{"formula": "LaAgO₃", "sg": "Pbcm", "xc": "r2SCAN", "frequency of the highest polar LO mode [cm^-1]": 648}
{"formula": "AgCuF₃", "sg": "P-1", "xc": "r²SCAN and HSE06", "frequency of the highest polar LO mode [cm^-1]": 551}